Simulation summary

With r2SCAN+SOC, we obtain for a neutral aluminum-site vacancy (V_Al) (next to 8 Al, 2 Mo and 2 Ti) in intermetallic TiWMoAl9 (space group No. 42) (36-atom supercell, elemental reference states) (remark: doubtful: it includes the strain energy of another functional's geometry) an energy of formation of 1.44 eV.

Calculations on a (100) slab of indium gallium phosphide (InGa2P3) (space group No. 5) (film thickness 11.8 Å) with GGA-PBEsol yield a valence band maximum below the vacuum level of 5.20 eV.